* monoclinic GaTe: a photodiode's simulation (drift-diffusion, with HSE06's gap and carriers and r2SCAN+rVV10's spectrum) (remark: for evenly absorbed light, since the calculation absorbs none) photodiode cut-off frequency 22.19 GHz, saturation current density J_sat 8464.8 A/cm²